1. the gas-phase dissociation Ru(allyl)(CO) → Ru(CO) + allyl: r2SCAN-D4//ωB97X-D3(BJ) (remark: not checked against measurements) dissociation energy at 0 K 2.78 eV
2. amorphous multicomponent oxide with In, Ga and Zn cations in a mole ratio of 2:1:2, O atom (bonded to 3 In and 1 Ga; 3.12 Å from the defect) at an O vacancy (charge 0; the missing O was bonded to 3 In and 1 Ga; nearest metals Ga at 1.8 Å, In at 2.0 Å, In at 2.4 Å, In at 2.5 Å and Ga at 3.5 Å): r2SCAN (remark: not checked against measurements; a learned potential made the glass; with the core hole its sign may differ) initial-state oxygen 1s core-electron binding energy minus its mean value in the film without defects 0.31 eV, O 1s binding energy shift without final-state effects, relative to the same atom in the absence of the defect 0.04 eV
3. amorphous InGaZnO4 with a low mass density of 5.53 g cm⁻³, O atom (bonded to 1 In, 1 Ga and 1 Zn; 2.38 Å from the defect) at an O vacancy (charge 0; the missing O was bonded to 2 In and 2 Ga; nearest metals Ga at 1.7 Å, In at 1.8 Å, In at 2.4 Å, Ga at 2.5 Å and In at 3.3 Å): HSE06 on r2SCAN geometries (remark: such values missed their lab check; a learned potential made the glass) ¹⁷O NMR quadrupolar coupling parameter C_Q 5.90 MHz
4. OH⁻-induced splitting of the Si–Si linkage in Si(OH)3-SiH3 (a molecular model of silicon) in water with N(CH3)4⁺ present, 3 further explicit waters, etchant at 1 mol/L, its parts already together, associative path: ωB97M-V/C-PCM//B3LYP-D4 (remark: this method missed its lab check; the change with temperature is unreliable) log10 of the Eyring rate constant per bond (s⁻¹) at 80 °C and 1 M preassociated etchant 4.7
5. dissociation of adsorbed SiCl2F2 into SiClF2* and Cl* on Si-terminated Mo3Si(110): harmonic transition-state theory on rev-vdW-DF2 (remark: this method missed its lab check on barriers; DFT didn't follow the whole path) log₁₀ of the forward rate constant kf (s⁻¹) at 200 °C 8.6, log₁₀ of the forward rate constant kf (s⁻¹) at 300 °C 9.2, log₁₀ of the forward rate constant kf (s⁻¹) at 400 °C 9.6, common logarithm of the rate constant of the back reaction in s⁻¹ per site, at 300 °C and unit coverages 0.4, common logarithm of the reaction probability per molecule striking the surface from the gas at 300 °C -4.2
6. one Mo adatom on free-standing monolayer 1H-MoS2 with two S vacancies, one per face at the closest possible separation, under 4% biaxial tensile strain, where it lands, in a periodic sheet of 79 atoms: HSE06+rVV10 on r2SCAN+rVV10 geometries HOMO energy referenced to vacuum at the atom-bearing face -5.78 eV, LUMO level, with the atom-side vacuum level as zero -5.03 eV
7. amorphous In-Zn-O with In:Zn = 1:3, Zn atom (neighbours O at 1.97, 2.02, 2.03 and 2.03 Å; nearest metal Zn at 2.69 Å; 5.11 Å from the defect) at an O vacancy (charge +1; the missing O was bonded to 1 In and 3 Zn; nearest metals Zn at 1.9 Å, Zn at 2.0 Å, Zn at 2.1 Å, In at 2.2 Å and Zn at 3.1 Å): r2SCAN (remark: a learned potential made the glass; it may ionize in a larger cell; this form is never the stable one in HSE06) integrated s spin density within the atom's PAW sphere 0.002 electrons, α minus β p-electron population in the atom's PAW sphere 0.002 electrons, d-orbital spin population in the atom's PAW sphere 0.001 electrons
8. amorphous Ga-Zn oxide (Ga:Zn = 1:2), Zn atom (bonded to 4 O; 3.97 Å from the defect) at an O vacancy holding one H (charge -1; as H on metal; the missing O was bonded to 4 Zn; nearest metals Zn at 1.6 Å, Zn at 1.8 Å, Zn at 1.9 Å, Zn at 2.1 Å and Zn at 2.9 Å): r2SCAN (remark: not checked against measurements; a learned potential made the glass; it may ionize in a larger cell; metals trap two of the electrons, and in HSE06 such forms are almost never as stable as charge +1; without the cell's charged background, about 0.2 eV higher per unit of positive charge; with the core hole its sign may differ) initial-state zinc 1s core-electron binding energy minus its mean value in the film without defects -0.38 eV, Zn 1s binding energy shift without final-state effects, relative to the same atom in the absence of the defect 0.11 eV
9. conversion of surface-bound SiHOC(CH3)(CHC(CH3)(O)) to surface-bound SiOC(CH3)(CHC(CH3)(O)) plus one H adatom on the silicon-terminated (011) face of PtSi (b the shortest axis, c the longest): optB88-vdW//rev-vdW-DF2 (remark: not checked against measurements) reaction energy relative to isolated adsorbed species, without coadsorbate interactions -0.08 eV
10. amorphous multicomponent oxide with In, Ga and Zn cations in a mole ratio of 1:1:4, H atom (of a hydroxyl; nearest O at 1.009 and 1.59 Å; its O has Zn at 2.02 Å (which has 4 O), In at 2.10 Å (4 O), Zn at 2.34 Å (5 O)) at interstitial H (charge -1; as a hydroxyl; nearest metals In at 2.5 Å, Zn at 2.7 Å, Zn at 2.7 Å, Zn at 2.7 Å and Zn at 2.7 Å): LAK on r2SCAN geometries (remark: such values missed their lab check, which had only other elements; a learned potential made the glass; metals trap two of the electrons, and in HSE06 such forms are almost never as stable as charge +1; includes a lasting rearrangement of the glass) NQCC C_Q for ²H 0.171 MHz, asymmetry ηQ of the quadrupole coupling tensor 0.09
11. methylated amorphous SiO2 (a model of SiOCH), with 2.8 Si-CH3 and 1.4 OH per nm², reaction O-H* + SiCl4 → O-SiCl3* + HCl, 1.45 nm² cell: HSE06-D3(BJ)//r2SCAN+rVV10 (remark: r2SCAN+rVV10 missed its lab check on barriers; one patch of a glass that a learned potential made; the slab may have a lower form) activation barrier from the adsorbed state 1.07 eV, energy of the transition state with respect to the separated reactants 0.46 eV
12. the reaction MoOCl4(g) + 2 HCHO(g) → Mo(s) + CO2(g) + CO(g) + 4 HCl(g): RPBE//rev-vdW-DF2 (remark: this method missed its lab check, putting depositions too far uphill) ZPE-uncorrected reaction energy (electronic energies only) 0.68 eV, reaction free energy at 200 °C with each gas at 1 bar -1.42 eV, reaction free energy at 300 °C with each gas at 1 bar -1.80 eV, reaction free energy at 400 °C with each gas at 1 bar -2.18 eV